Calculated properties

MACE-MPA-0 (machine-learned potential) run on Tl5Te2Br (I4/mcm), neutral vacant thallium site (6-fold site), 32-atom supercell, referenced to the pure elements (remark: doubtful: a label or description may not fit the structure that was computed) finished: ΔEf = 0.63 eV
MACE-MPA-0 (machine-learned potential) run on ordered InP0.25As0.5Sb0.25 (I-4), neutral arsenic self-interstitial, 32-atom supercell, referenced to the pure elements finished: ΔEf = 1.81 eV
DFT-PBEsol run on CsNaPbF6 (P312), neutral F vacancy, 27-atom cell, from the pure elements finished: ΔEf = 3.07 eV
MACE-MPA-0 (machine-learned potential) run on AcScO3 (Imma), neutral vacant oxygen site (4-fold site), 30-atom supercell, referenced to the pure elements finished: ΔEf = 6.74 eV
DFT-r2SCAN run on NbRh2Zn (I4/mmm), neutral vacant rhodium site, 32-atom supercell, referenced to the pure elements finished: ΔEf = 2.64 eV
SevenNet-0 (machine-learned potential) run on Nb2VWC3 (R3m), neutral vacant vanadium site, 28-atom supercell, referenced to the pure elements finished: ΔEf = 3.23 eV
DFT-r2SCAN run on TiTa3 (P4/mmm), neutral vacant tantalum site (next to 4 Ta and 4 Ti), supercell of 32 atoms, under titanium-rich conditions finished: ΔEf = 2.58 eV
DFT-PBEsol run on LaMn2Al2C (P4/mmm), neutral vacant manganese site, 24-atom supercell, referenced to the pure elements (remark: doubtful: the cell isn't fully relaxed) finished: ΔEf = 2.27 eV
DFT-r2SCAN run on CaH4SeO6 (C2/c), neutral vacant oxygen site (next to 1 Se), 24-atom supercell, referenced to the pure elements finished: ΔEf = 1.24 eV
AM05 run on Ti2Ir2CoCuAl2 (P-4m2), neutral Ir vacancy (site 2 of 2), 32-atom cell, from the pure elements (remark: doubtful: it includes the strain energy of another functional's geometry) finished: ΔEf = 2.86 eV
DFT-HSE06 run on MgCu3Zn9 (P-1), neutral vacant copper site (next to 10 Zn), 26-atom supercell, referenced to the pure elements (remark: doubtful: it includes the strain energy of another functional's geometry) finished: ΔEf = 0.45 eV
DFT-PBEsol run on ScAl2 (Cmmm), neutral aluminum self-interstitial, supercell of 72 atoms, under aluminum-rich conditions finished: ΔEf = 2.48 eV
SevenNet-l3i5 (machine-learned potential) run on Mg3ScNi4 (P4/mmm), neutral vacant nickel site (next to 8 Mg and 6 Ni), 32-atom supercell, referenced to the pure elements finished: ΔEf = 0.43 eV
vdW-DF2 run on HfZr2Ti3N6 (P2/m), neutral carbon at an interstitial site, 24-atom supercell, referenced to the pure elements (remark: doubtful: it includes the strain energy of another functional's geometry) finished: ΔEf = 4.38 eV
DFT-PBEsol run on SrLaAuSTe2 (Cmcm), neutral vacant gold site, 36-atom supercell, referenced to the pure elements finished: ΔEf = 0.56 eV
DFT-PBEsol run on In4AlN5 (Cm), neutral In vacancy (site 2 of 4), 30-atom cell, from the pure elements finished: ΔEf = 6.43 eV